According to r2SCAN, PbCaRb2F6 in Fm-3m has an electron effective mass of 2.20 m_0.
According to r2SCAN+rVV10, TcPbO4Cl in C2/m has an electron effective mass of 2.90 m_0.